Computed values

compound & system & theory & remark & thermochemical threshold energy at 0 K [eV] \\
\hline
the gas-phase dissociative electron attachment e⁻ + SnOF → SnF⁻ + O & - & PBE0-D3(BJ)//ωB97X-D3(BJ) & not checked against measurements & 2.25 \\
gas-phase ion-pair formation e⁻ + HfCl3(SMe) → HfCl2(SMe)⁺ (rearranged) + Cl⁻ + e⁻ & - & PBE0-D3(BJ)//ωB97X-D3(BJ) & not checked against measurements & 8.89 \\
Cl⁺ + H + 2e⁻ channel of gas-phase HCl electron ionization & - & r²SCAN-D4//ωB97X-D3(BJ) & not checked against measurements & 17.38 \\
gas-phase dissociative electron attachment e⁻ + SiH3(iPr-amd) → SiH3⁻ + iPr-amd & iPr-amd: N,N'-diisopropylacetamidinato & r²SCAN-D4//ωB97X-D3(BJ) & not checked against measurements & 2.26 \\
gas-phase dissociative electron attachment e⁻ + InMe2(NHtBu) → InMe2 + NHtBu⁻ & - & ωB97M-V//ωB97X-D3(BJ) & not checked against measurements & 2.30 \\
gas-phase DI channel e⁻ + SiCl$_{3}$(NH$_{3}$) → 2e⁻ + SiCl$_{2}$(NH$_{3}$)⁺ + Cl & - & CCSD(T)//ωB97X-D3(BJ) & not checked against measurements & 9.99 \\
the gas-phase dissociative electron attachment e⁻ + MoF3Cl3 → MoF2Cl3 + F⁻ & - & PBE0-D3(BJ)//ωB97X-D3(BJ) & not checked against measurements & -0.31 \\
gas-phase dissociative ionization e⁻ + WMe6 → WMe5⁺ + CH3 + 2 e⁻ & - & ωB97M-V//ωB97X-D3(BJ) & not checked against measurements & 8.10 \\
gas-phase dissociative ionization e⁻ + Mo(SiMe3)F5 → Mo(SiMe3)F4⁺ (rearranged) + F + 2 e⁻ & - & r²SCAN-D4//ωB97X-D3(BJ) & not checked against measurements; the neutral has a lower form & 10.94 \\
the gas-phase dissociative ionization e⁻ + AgF2 → AgF + F⁺ + 2 e⁻ & - & CCSD(T)//ωB97X-D3(BJ) & not checked against measurements & 19.24 \\
gas-phase DI channel e⁻ + TaCl$_{2}$I → 2e⁻ + TaCl$_{2}$⁺ + I & - & B2GP-PLYP-D3(BJ)//ωB97X-D3(BJ) & not checked against measurements; includes a large, rough spin-orbit shift; a ground state's spin is unsure & 11.14 \\
gas-phase DI channel e⁻ + IrFCl → 2e⁻ + IrCl⁺ + F & - & B2GP-PLYP-D3(BJ)//ωB97X-D3(BJ) & not checked against measurements & 13.68 \\
the gas-phase dissociative electron attachment e⁻ + AlMe2(OEt) → AlMe(OEt)⁻ + CH3 & - & CCSD(T)//ωB97X-D3(BJ) & not checked against measurements & 2.34 \\
reaction C$_{2}$F$_{5}$COF(g) + e⁻ → CF$_{3}$CF$_{2}$CO(g) + F⁻(g) & parent molecule: pentafluoropropionyl fluoride & B2GP-PLYP-D3(BJ)//ωB97X-D3(BJ) & not checked against measurements & 1.59 \\
the gas-phase dissociative electron attachment e⁻ + TaF4(NHtBu) → TaF4 + NHtBu⁻ & - & ωB97M-V//ωB97X-D3(BJ) & not checked against measurements & 3.29 \\
gas-phase dissociative ionization e⁻ + BH(OiPr) → BH + OiPr⁺ (rearranged) + 2 e⁻ & - & PBE0-D3(BJ)//ωB97X-D3(BJ) & not checked against measurements & 11.01 \\
appearance of Br⁺ from gaseous MoCl$_{2}$Br$_{3}$ under electron impact (co-products: MoCl$_{2}$Br$_{2}$ + 2 e⁻) & - & ωB97M-V//ωB97X-D3(BJ) & not checked against measurements & 12.68 \\
gas-phase DI channel e⁻ + GeH(OH)$_{3}$ → 2e⁻ + Ge(OH)$_{3}$⁺ + H & - & PBE0-D3(BJ)//ωB97X-D3(BJ) & not checked against measurements & 11.07 \\
the gas-phase dissociative electron attachment e⁻ + ZrO(OH) → ZrO⁻ + OH & - & PBE0-D3(BJ)//ωB97X-D3(BJ) & not checked against measurements & 3.99 \\
polar dissociation of an isolated MoOBr$_{4}$ molecule to MoOBr$_{3}$⁺ and Br⁻ by electron impact & - & r²SCAN-D4//ωB97X-D3(BJ) & not checked against measurements & 6.43 \\
polar dissociation of an isolated AlHF molecule to AlH⁺ and F⁻ by electron impact & - & r²SCAN-D4//ωB97X-D3(BJ) & not checked against measurements & 10.28 \\
gas-phase dissociative electron attachment e⁻ + AcOMe → CH3CO⁻ + OCH3 & parent molecule: methyl acetate & B2GP-PLYP-D3(BJ)//ωB97X-D3(BJ) & not checked against measurements & 3.89 \\
the gas-phase dissociative electron attachment e⁻ + CoCl2Br → CoClBr + Cl⁻ & - & PBE0-D3(BJ)//ωB97X-D3(BJ) & not checked against measurements & -1.55 \\
the gas-phase dissociative ionization e⁻ + SiMe3(tBu) → SiMe3 + tBu⁺ + 2 e⁻ & - & ωB97M-V//ωB97X-D3(BJ) & not checked against measurements & 10.22 \\